DFT results

Crystal & Space group & System & Method & Remark & Result \\
\hline
(100)-oriented Mg$_2$IrSi$_2$ surface & P4/mbm & 6.2 Å film & DFT-PBEsol & - & density of states within about 0.2 eV of the Fermi level 0.466 states/eV per atom \\
(10$\bar{1}$0)-oriented Sc$_2$Fe$_3$Cu surface & P6$_3$/mmc & 12.5 Å film & r2SCAN+rVV10 & - & density of states within about 0.2 eV of the Fermi level 0.820 states/eV per atom; spin polarisation near the Fermi level -38.79 %; largest spin moment on one atom 2.828 μB \\
SrHfIr₂Al & I4̄m2 & - & HLE17 & - & density of states within about 0.2 eV of the Fermi level 0.508 states/eV per atom \\
BaSr2Mg2In2 & R-3m & (11-20) surface, 10.4 Å film & SG4 & - & density of states within about 0.2 eV of the Fermi level 0.740 states/eV per atom \\
(110)-oriented Zr$_4$FeGa surface & P4/mcc & 9.1 Å film & HISS & - & density of states within about 0.2 eV of the Fermi level 0.606 states/eV per atom \\
(10$\bar{1}$0)-oriented ZrNiGe surface & P6$_3$mc & 10.6 Å film & HSEsol & - & density of states within about 0.2 eV of the Fermi level 0.273 states/eV per atom \\
BaIrSnGe & P4/nmm & (100) surface, 8.4 Å film & DFT (LDA) & doubtful & density of states within about 0.2 eV of the Fermi level 0.410 states/eV per atom \\
(11$\bar{2}$0)-oriented ZrAuIn surface & P6$_3$mc & 11.4 Å film & DFT-PBEsol & - & density of states within about 0.2 eV of the Fermi level 0.881 states/eV per atom \\
Ag$_4$SnSe$_5$ & - & (001) slab, about 8 Å thick, with Ti for the outermost Sn & DFT-PBEsol & - & density of states within about 0.2 eV of the Fermi level 0.422 states/eV per atom \\
(001)-oriented ZrPtGa$_2$ surface & Pnma & 14.8 Å film & hybrid DFT (HSE06) & - & density of states within about 0.2 eV of the Fermi level 0.365 states/eV per atom \\
(100)-oriented La$_3$Zn$_2$Sn$_2$ surface & Immm & 8.9 Å film & DFT-PBEsol & - & density of states within about 0.2 eV of the Fermi level 1.234 states/eV per atom \\
(10$\bar{1}$0)-oriented Mg$_2$RuGa surface & P6$_3$/mmc & 14.9 Å film & hybrid DFT (HSE06) & - & density of states within about 0.2 eV of the Fermi level 0.419 states/eV per atom \\
(001)-oriented CoAg$_2$Cu$_2$ surface & I4/mmm & 9.0 Å film & DFT-PBEsol & - & density of states within about 0.2 eV of the Fermi level 0.813 states/eV per atom; spin polarisation near the Fermi level -63.60 %; largest spin moment on one atom 1.564 μB \\
NbPd & - & (101) slab, about 9 Å thick ({111} on the underlying cubic axes), with Mn for the outermost Nb & SCAN+rVV10 & - & density of states within about 0.2 eV of the Fermi level 0.697 states/eV per atom; spin polarisation near the Fermi level -9.94 %; largest spin moment on one atom 4.209 μB \\
Au2Zn2Al & - & (010) film, about 14 Å thick (on the ordered crystal's own axes), with Cu for the outermost Au & hybrid DFT (HSE06) & doubtful: the cells may differ in a second way, such as a distortion that only some of them made, so their differences needn't come from the stated change & density of states within about 0.2 eV of the Fermi level 0.268 states/eV per atom \\
(110)-oriented W$_3$Cr$_2$ surface & P4/mmm & 6.4 Å film & r2SCAN+rVV10 & - & density of states within about 0.2 eV of the Fermi level 0.891 states/eV per atom \\